Calculated properties

(010)-oriented Mg3SeTe2 surface in Cc, no. 9, terminated by MgTeSe over Mg, from the bulk band edges | r2SCAN+rVV10 | EA: 3.2 eV
(001)-oriented AsGePZn surface in I2_12_12_1, no. 24, terminated by a half layer of As over ZnGe, from the bulk band edges | DFT-HSE06 | EA: 3.8 eV